First-principles data

With r2SCAN with HSE06 band edges, we obtain for a substitutional F impurity at the O site (F_O) in α-quartz silica (remark: this method missed its lab check on levels) a ZPL position for hole capture by a center of charge -1 of 5.01 eV, a Franck–Condon relaxation energy on hole trapping by the -1 charge state of 2.75 eV, a mean energy of the phonons coupled to hole capture by a centre of charge -1 of 62 meV, a classical hole capture barrier from the configuration coordinate diagram (initial charge -1) of 0.47 eV and an emission FWHM at 300 K for hole capture in charge state -1 of 1.06 eV. Calculations on the gas-phase dissociative electron attachment e⁻ + PMe2(NHMe) → PMe(NHMe) + CH3⁻ with PBE0-D3(BJ)//ωB97X-D3(BJ) (remark: not checked against measurements) yield a thermochemical threshold Eth(0 K) of 2.91 eV. With LAK on r2SCAN geometries, we obtain for an O atom (neighbours Ga at 1.91 Å (which has 5 O), Zn at 2.01 Å (5 O), In at 2.08 Å (4 O); 2.61 Å from the defect) at an O vacancy (charge 0; the missing O was bonded to 2 In, 1 Ga and 1 Zn; nearest metals In at 1.8 Å, Zn at 1.9 Å, Ga at 2.2 Å, In at 2.7 Å and Zn at 3.2 Å) in glassy InGaZnO4 (remark: such values missed their lab check; a learned potential made the glass) a ¹⁷O QCC (C_Q) of 4.30 MHz and a quadrupolar asymmetry parameter ηQ of 0.57. With r2SCAN-D4/SMD//B3LYP-D4 with no outer waters, we obtain for the aqueous equilibrium [In(H2O)6]³⁺ + CN⁻ ⇌ [In(CN)(H2O)6]²⁺ (ligand, in any protonation state: cyanide) (remark: the same calculation in ωB97M-V/SMD missed its lab check; the method's mean absolute error on like measurements is 8.8 log units) a common logarithm of the equilibrium binding constant at 25 °C of 13.4. With rev-vdW-DF2, we obtain for the reaction Mo(CH2CHCH2)Cp(CO)2* → Mo(CH2CHCH2)Cp(CO)* + CO* on Mo(110) precovered with 1.7 CH2CHCH2 per nm² (1.75 nm² cell) (remark: this method missed its lab check on clean surfaces' barriers; an adsorbed state may be short-lived) a reaction barrier measured from the adsorbed reactant of 0.13 eV. Calculations on Al(CH3)2 on Al/Ni-terminated NiAl(110) with 8.5 preadsorbed CO per nm² (0.94 nm² surface supercell) with rev-vdW-DF2 yield a longest intra-adsorbate Al-C bond length of 1.95 Å and an adsorbate C–H bond length of 1.10 Å. With PBE0-D3(BJ)/SMD//B3LYP-D4, we obtain for the aqueous cleavage of the Si-Si bond of SiH2(OH)-Si(OH)3 (a cluster model of silicon) by F⁻ (3 further explicit waters, etchant at 1 mol/L, associative path) (remark: this method missed its lab check; the change with temperature is unreliable) a log10 of the per-bond transition state theory rate in s⁻¹ at 80 °C in 1 M etchant of -0.5. With r2SCAN+rVV10//rev-vdW-DF2, we obtain for the reaction dmap* → CH3N(CH3)CH2C(CH3)O* + H* on Ni/Si-terminated NiSi(010) (axes b < a < c) (dmap: 1-dimethylamino-2-propoxide) (remark: not checked against measurements) a surface reaction energy ΔE, each adsorbate in its own cell of -0.41 eV. With r2SCAN+rVV10, we obtain for a free-standing HfO2 slab (parent phase: antipolar orthorhombic Pbca, orientation: (001), cation layers: 6) (bare slab, lateral cell dimensions optimized, areas based on the original cut, indices in the 10.0 × 5.2 × 5.0 Å basis) (remark: not checked against measurements) a lower principal in-plane strain from the bulk's lattice (positive if tensile) of -0.90 %, a higher principal in-plane strain from the bulk's lattice (positive if tensile) of 0.62 % and an energy gained by relaxing the in-plane lattice of 2.6 meV per cation. Calculations on an O atom (bonded to 2 Ga and 1 Zn at 1.87 to 1.89 Å) in amorphous Ga-Zn oxide (Ga:Zn = 1:1) (defect-free, quenched sample 2) with LAK on r2SCAN geometries (remark: such values missed their lab check; a learned potential made the glass) yield a ¹⁷O QCC (C_Q) of 4.64 MHz. Calculations on the [Ir(NH3)3(H2O)3]⁴⁺ ion in water (octahedral structure, 2S + 1 = 2) with ωB97M-V/SMD//B3LYP-D4 with 12 explicit outer waters (remark: a ligand is largely a radical, so the oxidation state is only formal) yield a total IAO charge of the explicit outer hydration shell of 1.52 e. Calculations on one impact of a neutral 25 eV Ar atom on adsorbate-free W(110) (incidence: normal, impact parameters: 1.57 Å and 1.69 Å (two first-layer W atoms), slab temperature: 0 K, depth origin: topmost host atom, positive downward) with r2SCAN molecular dynamics (remark: one trajectory, not a mean) yield an E_kin,proj(t = 1.2 fs) of 25.01 eV, an E_kin,proj(t = 7.1 fs) of 24.93 eV, an E_kin,proj(t = 13 fs) of 24.49 eV, an E_kin,proj(t = 19.1 fs) of 23.16 eV, an E_kin,proj(t = 25.4 fs) of 19.34 eV and an E_kin,proj(t = 33 fs) of 8.43 eV. With CCSD(T)//PBE0-D3(BJ), we obtain for the gas-phase reaction GeMe(OMe)3 → GeMe(OMe)2 + OMe (remark: not checked against measurements) an enthalpy of bond dissociation at 298 K of 399.9 kJ/mol. With ωB97M-V//r2SCAN+rVV10, we obtain for MoCl5 adsorbed on Cl-terminated Si(100)-(2×1) with one Cl per dimer atom (molecular adsorption, coverage 0.85 nm⁻²) (remark: not checked against measurements) an adsorption energy (negative if bound) of -0.45 eV. Calculations on S at an interstitial site (S_i) in wurtzite aluminum nitride (at the global minimum of its migration energy profile) with r²SCAN (remark: depends on the cell's size; a rival form or path lies close; not checked against measurements) yield a P_min (q = -2, EF at VBM), lowest principal value of the elastic dipole tensor Pij (P > 0 for expansion) of 10.9 eV, a second-largest principal value of the elastic dipole tensor Pij at q = -2 with the Fermi level at the valence band edge (positive sign for expansion) of 38.0 eV and a highest elastic dipole principal value for the defect with charge -2, Fermi level at the top of the valence band (expansion positive) of 38.9 eV. With r²SCAN, we obtain for a substitutional C impurity at the O site (C_O) in rock salt magnesium oxide (remark: the spin is unsure) an on-site magnetic moment of C in the 0 charge state, integrated over the PAW sphere of 0.78 μ_B and an on-site magnetic moment of C in the -1 charge state, integrated over the PAW sphere of 0.37 μ_B. With RPBE + transition-state theory with a kT/h prefactor, we obtain for a Si dangling bond (backed by three Si) near the interface of Al2O3 on Si(001) (0.5 Å into the Si from interface 2, the lower (001) face of Si against Al2O3, total charge 0, reaction: Si• + H2 → Si-H + H) (remark: one path at one site in one model; the released atom ends up bonded, not free; the same calculation in HSE06 missed its lab check) a decadic logarithm of the forward rate constant in 1/s, corrected for zero-point energy, at 125 °C of 1.2, a decadic logarithm of the forward rate constant in 1/s, corrected for zero-point energy, at 400 °C of 6.2, a log10 of the backward rate constant in s⁻¹, including ZPE correction, at 125 °C of 3.4 and a log10 of the backward rate constant in s⁻¹, including ZPE correction, at 400 °C of 7.5. Calculations on the isolated neutral Li–Si diatomic system (zero of energy at infinitely separated atoms, lowest electronic state obtained) with scalar-relativistic CCSD(T) (remark: not checked against measurements) yield a V(r = 0.25 Å) of 697.1 eV, a V(r = 0.3 Å) of 500.6 eV, a V(r = 0.35 Å) of 371.5 eV, a V(r = 0.4 Å) of 277.1 eV, a V(r = 0.45 Å) of 207.5 eV and a V(r = 0.5 Å) of 156.2 eV. Calculations on surface-hydroxylated bixbyite In2O3(111) (3.4 × 10¹⁴ bridging OH/cm²) after HF uptake of 0.6 × 10¹⁴ cm⁻² (surface unit cell of 1.78 nm²) with HSE06//r2SCAN+rVV10 yield a vacuum-referenced VBM of the slab's upper half of -6.78 eV and a CBM of the slab's upper half vs. vacuum of -4.06 eV. Calculations on Ti substituting for one Pt atom at a depth of 4.6 Å in Pt(111) with RPBE on rescaled rev-vdW-DF2 geometries (remark: the same calculation in rev-vdW-DF2 missed its lab check on pure metals) yield a substitution energy E_sub (Ti on the Pt site, elemental solid reference states) of -3.90 eV. With PBE0-D3(BJ)//ωB97X-D3(BJ), we obtain for gaseous MoCpF2 (name: (cyclopentadienyl)difluoromolybdenum) (remark: not checked against measurements; a ground state's spin is unsure) a vertical ionization potential of 7.72 eV, an adiabatic ionization potential of 7.05 eV, an electron affinity (vertical) of 0.94 eV and an AEA of 1.20 eV. Calculations on an ordered monolayer of the phosphonic acid C12H11O3P (R-PO(OH)2 → RPO3H* + H*, R = biphenyl-4-yl, H* on a surface anion) on bare anatase TiO2(101) with optB88-vdW on rev-vdW-DF2 geometries (remark: not checked against measurements; a small difference, which magnifies errors) yield a reaction energy per additional molecule as coverage goes from 2.58 to 3.45 nm⁻² (negative if favourable) of -3.6 eV. Calculations on the gas-phase reaction CF3Cl → CF2Cl + F with a collision-limit estimate on ωB97M-V//PBE0-D3(BJ) (remark: not checked against measurements) yield a common logarithm of an upper bound on the high-pressure-limit rate constant in s⁻¹ at 200 °C of -38.5, a common logarithm of an upper bound on the high-pressure-limit rate constant in s⁻¹ at 300 °C of -28.6 and a common logarithm of an upper bound on the high-pressure-limit rate constant in s⁻¹ at 400 °C of -21.6. Calculations on the reaction BF2* → BF* + F* on Ir(211) with rev-vdW-DF2 (remark: this method missed its lab check) yield a reaction barrier measured from the adsorbed reactant of 0.85 eV.